Calculated properties

We ran DFT-r2SCAN on a (001)-oriented CoFe$_{6}$Mn surface in P4/mmm (slab: large) and found that its DFT-r2SCAN adsorption energy of atomic hydrogen is -0.65 eV, its DFT-r2SCAN adsorption energy of atomic nitrogen is -1.71 eV and its r2SCAN adsorption energy of H relative to that of N is 1.06 eV.